Calculations on the first intermediate in the aqueous cleavage of the Ge-N bond of GeF3-NH2 (a cluster model of the oxidised surface of a nitride of Ge) by HCl (3 further explicit waters, etchant at 1 mol/L, its parts already together, associative path; at this point: adduct) with ωB97M-V/SMD//B3LYP-D4 yield a Ge-N Wiberg bond order (bond to the leaving group) of 0.78, an intrinsic atomic orbital charge on the central Ge of 1.66 e, an intrinsic atomic orbital charge on the leaving N of -0.92 e and a Ge-Cl Wiberg bond order (new bond) of 0.84.

With ωB97M-V/SMD//B3LYP-D4, we obtain for the first intermediate in the aqueous cleavage of the Ge-N bond of GeF3-NHGe(OH)3 (a cluster model of the oxidised surface of a nitride of Ge) by HF with H3O⁺ (3 further explicit waters, etchant at 1 mol/L, its parts already together, associative path; at this point: adduct) a Ge-N Wiberg bond order (bond to the leaving group) of 0.84, an intrinsic atomic orbital charge on the central Ge of 1.85 e, an intrinsic atomic orbital charge on the leaving N of -1.08 e and a Ge-O Wiberg bond order (new bond) of 0.45.

Calculations on GeF3–NHGe(OH)3 in aqueous solution (before the bond indicated by the dash is attacked) with ωB97M-V/SMD//B3LYP-D4 yield a Ge-N Wiberg bond order (bond to the leaving group) of 0.92, an intrinsic atomic orbital charge on the central Ge of 1.94 e, an intrinsic atomic orbital charge on the leaving N of -1.10 e, a HOMO energy of -10.963 eV and a LUMO energy (may be a diffuse state) of 0.204 eV.

Calculations on the second transition state in the aqueous cleavage of the Ge-N bond of GeF3-NH2 (a cluster model of the oxidised surface of a nitride of Ge) by water (3 further explicit waters, in pure water, associative path; at this point: H transfer) with ωB97M-V/SMD//B3LYP-D4 yield a Ge-N Wiberg bond order (bond to the leaving group) of 0.82, an intrinsic atomic orbital charge on the central Ge of 1.82 e and an intrinsic atomic orbital charge on the leaving N of -0.95 e.